Calculated properties

amorphous Ga-Zn oxide (Ga:Zn = 1:2), O atom (of a hydroxyl; neighbours Zn at 1.98 Å (which has 3 O), Zn at 2.05 Å (5 O), Ga at 2.26 Å (4 O); H at 1.033 Å; 1.03 Å from the defect) at interstitial H (charge -1; as a hydroxyl; nearest metals Zn at 2.3 Å, Zn at 2.4 Å, Ga at 2.6 Å, Ga at 2.6 Å and Ga at 2.9 Å) | LAK on r²SCAN geometries (remark: such values missed their lab check; a learned potential made the glass; metals trap two of the electrons, and in HSE06 such forms are almost never as stable as charge +1) | ¹⁷O NMR quadrupolar coupling parameter C_Q: 3.00 MHz | EFG tensor asymmetry: 0.48
elementary step Nb(CH3)3Cl2* + SiI3* → Nb(CH3)3Cl* + SiClI3* on Si-terminated NbSi2(10-12) | optB88-vdW//rev-vdW-DF2 (remark: the same calculation in rev-vdW-DF2 missed its lab check; only an estimate, as no saddle converged) | E_a relative to separately adsorbed reactants: 1.24 eV
amorphous HfO2, reaction Hf-O + HCl → Hf-Cl + H-O of one molecule with one Hf-O bond, at one 2.1 Å bond picked as typical, with the attacked Hf bonded to 7 O, and the leaving O to 3 Hf at angles of 110° and 118° to the bond | rev-vdW-DF2 on r²SCAN+rVV10 geometries (remark: the same calculation in r2SCAN+rVV10 missed its lab check on reaction energies; a learned potential made the glass; other bonds change too; the search is unsure in glasses with a metal; the molecule falls apart with no barrier; the attacked bond doesn't fully break) | reaction energy ΔE referenced to the isolated molecule and the bare glass, negative if favorable: 1.66 eV
hydroxylated α-cristobalite SiO2(101) (single silanols, 4.9 OH/nm²), band of the bend of NH bonded to Hf and N (mixed with the Hf-N stretch of NH bonded to Hf and N; the lower in wavenumber of 2 such; one mode per cell) at the reacting site after the step O-HfCl3* + N2H4 → O-HfCl2(NHNH2)* + HCl (earlier: HfCl4 binds at O-H and loses Cl as HCl), cell area 1.6 nm² | GGA-PBEsol (remark: not checked against measurements; the product may have lower forms; less sure, as it couples to atoms that were held) | per-cell infrared absorption intensity for light polarized normal to the surface: 1.0 km/mol
InGaZnO4 (P2/m), F on O's site next to interstitial F, Ga and Zn ordered in rows, charge +2, spin 1, on the O site with 2 Ga and 2 Zn at a mean 1.99 Å, about C1 symmetry, nucleus: Ga with 5 O at 1.87 to 2.07 Å, 1.94 Å from the atom with the most spin | DD-PBE0 on HSE06 geometries (remark: the defect's images may have set the spin's place; the isotropic part lacks core polarization) | isotropic hf interaction constant a of ⁶⁹Ga: -35.6 MHz | ⁶⁹Ga anisotropic hyperfine parameter b (A∥ = a + 2b): 0.41 MHz
pristine Mo(110), reaction MoO2Cl2 → MoOCl2* + O* at a full inhibitor layer of hexafluoroacetylacetone (enol) (bound by Hhfac → C5HO2F6* + ½ H2; 2.6 per nm²), 1.54 nm² supercell | r²SCAN+rVV10 (remark: other bonds change too; the inhibitors move aside, over an unknown barrier) | shorter of the two reacting Mo-O distances at the TS: 2.52 Å | longer of the two reacting Mo-O distances at the TS: 2.69 Å | reacting molybdenum–molybdenum internuclear distance in the activated complex: 2.58 Å
LuCuSi (P63/mmc), r2SCAN structure | r²SCAN | average carrier speed at the Fermi level: 5.23 ×10⁵ m/s
[1-10] symmetric tilt boundary Σ83 (119) in face-centred cubic gold | r²SCAN (remark: not checked against measurements; a lower structure may exist; the work of separation may be too high; may not be converged; may depend on the cell's size) | work of separation of the interface: 1.75 J m⁻²
gas-phase dissociative ionization e⁻ + GaMeEt → GaEt⁺ + CH3 + 2 e⁻ | PBE0-D3(BJ)//ωB97X-D3(BJ) (remark: not checked against measurements) | thermochemical threshold E_th(0 K): 8.77 eV
a free-standing (100) film of 6 cation layers cut from polar orthorhombic (Pca21) HfO2, polar axis c, 1×2 cell, bare, doped with 1 La for Hf and 1 interstitial H per 51 Å² cell, dopants in the outermost cation layer | r²SCAN+rVV10 (remark: not checked against measurements; the doped film is only metastable; the k-mesh can miss a band edge) | ionization potential (IP) at the face nearest the dopants: 6.55 eV | E_vac − E_VBM at the far surface: 7.67 eV | surface electron affinity on the side of the slab closer to the dopants: 2.26 eV | depth of the conduction band minimum below the vacuum level of the far face: 3.38 eV | calculated energy gap (counting any surface states): 4.3 eV
Ga(OH)2(H2O)–PH2 + H2O (aqueous Ga–P cleavage, GaP cluster model), hydrolysis pathway, in pure water, 4 extra water molecules treated explicitly | ωB97M-V/SMD//B3LYP-D4 (remark: this method missed its lab check; the metal has fewer neighbors than in many solids, so may react far more easily than its film; the metal may hold too few waters; ωB97M-V's barriers on metals are below measured ones) | gas-phase electronic contribution to the activation free energy at 25 °C: 104.2 kJ/mol | continuum solvation correction ΔΔG_solv to the free-energy barrier at 25 °C: -19.7 kJ/mol | zero-point correction to the Gibbs free energy barrier at 25 °C: -12.6 kJ/mol | thermal enthalpy correction to ΔG‡ (excluding ZPE) at 25 °C: -2.0 kJ/mol | entropic contribution (−TΔS‡) to the Gibbs free energy of activation at 25 °C: 4.9 kJ/mol
bare Ru(0001) vs. a-SiO2 (4.1 OH/nm²), initial uptake of (2,4-dimethylpentadienyl)(ethylcyclopentadienyl)ruthenium after the inhibitor butylphosphonic acid (100 Pa; a full layer wherever it stays), precursor pressure of 10 Pa | transition-state theory on r²SCAN+rVV10 (no better than guessing on published processes) (remark: this method missed its lab check on sticking probabilities; first steps on ideal surfaces, not a film's selectivity; one patch of a glass that a learned potential made; the slab has a lower form; this approach missed its lab check on selectivity; uptake on Ru(0001) may be too low; uptake on SiO2 is rough) | log10[uptake rate on Ru(0001) / uptake rate on SiO2] at 150 °C: -67.7 | log10[uptake rate on Ru(0001) / uptake rate on SiO2] at 250 °C: -54.1